crystal; system; method; remark; result
short-circuited Ru(0001)/Hf0.5Zr0.5O2(111)/Ru(0001) capacitor with a polar Pca2_1 film; 6 cation planes thick, ordered alloy, hcp Ru strained to fit the film, abrupt single-domain model, polarization counted from cubic fluorite, with Nb in place of all the outermost cations and 1/2 O added for each outermost cation at its top interface, polarized toward the top interface, at the interface that the polarization points toward; r2SCAN+rVV10; "not checked against measurements; the film became distorted at an interface; the film reconstructed here"; "areal number density of film O to electrode Ru contacts 11.0 per nm²; minimum O(film)–Ru(electrode) interatomic distance d_min 1.97 Å; average O(film)–Ru(electrode) contact distance 2.08 Å; areal number density of film Nb to electrode Ru contacts 30.9 per nm²; minimum Nb(film)–Ru(electrode) interatomic distance d_min 2.87 Å; average Nb(film)–Ru(electrode) contact distance 3.34 Å"
the reaction CH2NH* → CH2N* + H* on Hf/N-terminated HfN(100); -; rev-vdW-DF2; "not checked against measurements; the program warned about an electronic state"; reaction energy for separately adsorbed reactants and products 0.35 eV
P42/nmc-phase HfO2 whose cation sites are 3.12% Ba and whose O sites are 1.56% vacant, the vacancies compensating the dopant; lattice-matched to the polar phase's (111) plane under +3% biaxial strain, own minimum-energy orientation, cation disorder from a single Hf31BaO63 SQS; DFT (PBEsol); "the same calculation in r2SCAN+rVV10 missed its lab check; the tetragonal cell is distorted, and is tetragonal only on average"; relative energy (polar Pca2_1 film = 0) 9.7 meV per formula unit
CH3Cl adsorbed on Si/Ti-terminated C54-TiSi2(131) (axes a < b < c); -; rev-vdW-DF2; this method missed its lab check; "adsorption energy E_ads (negative = bound) -0.94 eV; E_form (ref. CH4(g), HCl(g), H2(g)) -0.09 eV"
amorphous InGaZnO4; O atom (bonded to 2 In, 1 Ga and 1 Zn at 2.09 to 2.18 Å), defect-free, quenched sample 2; r2SCAN with semicore states; "such values missed their lab check; a learned potential made the glass"; ¹⁷O QCC (C_Q) -2.30 MHz
gallium-doped Hf0.5Zr0.5O2, antipolar orthorhombic phase (Pbca), 6.25% of cation sites doped, 1.56% of oxygen sites vacant as compensation; lattice-matched to the polar phase's (111) plane under +1% biaxial strain, own minimum-energy orientation, cation disorder from a single Hf15Zr15Ga2O63 SQS; DFT (r2SCAN); not checked against measurements; relative energy (polar Pca2_1 film = 0) 3.4 meV per formula unit
Me2AlCl on bare AlN(10-10); intact molecule, surface coverage 1.08 nm^-2; HSE06-D3//r2SCAN+rVV10; "not checked against measurements; counts from the monomer, though the vapour can be largely dimers; at best metastable, as a reacted form is lower in r2SCAN+rVV10"; adsorption energy (negative if bound) -3.73 eV
rutile TiO2; Ag(Ti) center, overall spin moment 1 μB when the defect charge is 0, 0 μB when it is -1, metastable arrangement when it is 0; DD-r2SCAN; "the spin is unsure; depends on the cell's size"; "(-/0) CTL above the VBM 0.88 eV; (-/0) CTL below the CBM 2.60 eV"
amorphous form of In2O3; "In atom (bonded to 6 O; to 5 O without the defect; 3.31 Å from the defect) at an O vacancy holding one H (charge +1; as H on metal; the missing O was bonded to 3 In; nearest metals In at 1.6 Å, In at 2.2 Å, In at 2.4 Å, In at 3.1 Å and In at 3.8 Å)"; LAK on r2SCAN geometries; "such values missed their lab check, which had only other elements; a learned potential made the glass; includes a lasting rearrangement of the glass"; nuclear quadrupole interaction constant C_Q(¹¹⁵In) 148 MHz
fluorinated β-Ga2O3(010), with 2.9 terminal F and 8.7 bridging F per nm²; etch step *GaF2 + HCl(g) → *GaF2-Cl + H (on 1 F) (HCl splitting its H-Cl bond), at a site with one Ga that starts bonded to F at 1.75, F at 1.99, O at 1.87, O at 1.87 and O at 2.05 Å, 1.37 nm² cell; r2SCAN+rVV10; "the path only exchanges a proton, and ends with the molecule whole; the surface is metastable, as it has a lower form; charges from the smooth valence density"; "transition-state Bader charge q of the reacting oxygen atom -1.30 e; transition-state Bader charge q of the reacting gallium atom 2.01 e; transition-state Bader charge q of the reacting chlorine atom -0.48 e; transition-state Bader charge q of the reacting hydrogen atom 0.54 e"
electron-induced ion-pair dissociation of gaseous NiCl2(AsH3) into AsH3⁺ and NiCl2⁻; -; r2SCAN-D4//ωB97X-D3(BJ); not checked against measurements; minimum energy thermochemically required for the reaction at 0 K 7.76 eV
Si in place of one Ti atom 5.1 Å below the Si/Ti-terminated Ti5Si3(0001) surface; structural relaxation displaces silicon from the site; rev-vdW-DF2; -; "h_Si above the clean-surface top atomic plane -4.27 Å; shift of Si from its lattice site 1.47 Å; closest silicon–titanium contact distance 2.51 Å; nearest Si–Si distance for the Si atom 2.62 Å; net charge on silicon (Bader partitioning) -0.91 e; maximum host-atom displacement Δr_max 0.35 Å"